Calculated properties

AgBiSTe (R3m, #160)
functional: r2SCAN
static dielectric constant ε0: 98

Al4Pt (R-3m, #166)
functional: r2SCAN
N(E) within ~0.2 eV of EF: 0.359 states/eV per atom